Calculated properties

Compound & Case & Theory & Remark & Result \\
\hline
aqueous reaction of H$_3$PO$_4$ with SiF$_3$–NHSi(NH$_2$)$_3$ (a molecular model of silicon nitride) to cleave the Si–N linkage & 3 further explicit waters, etchant at 1 mol/L, a second alternative to the lowest path found, associative path & LC-ωPBE-D3(BJ)/SMD//B3LYP-D4 & this method missed its lab check; ωB97M-V's Si-N barriers are far below those from measured etch rates & Gibbs energy of activation at 25 °C taken as the largest increase from the reactants or any preceding minimum 39.4 kJ mol⁻¹ \\
amorphous In-Ga-Zn oxide (In:Ga:Zn = 4:2:3) & Zn atom (bonded to 4 O; to 5 O without the defect; 2.31 Å from the defect) at an O vacancy (charge +2; the missing O was bonded to 2 In, 1 Ga and 1 Zn; nearest metals In at 2.1 Å, Zn at 2.3 Å, Ga at 2.5 Å, In at 2.7 Å and In at 3.4 Å) & r2SCAN & such values missed their lab check; a learned potential made the glass & QCC C_Q for Zn-67 31.0 MHz; quadrupolar asymmetry parameter η$_Q$ 0.32 \\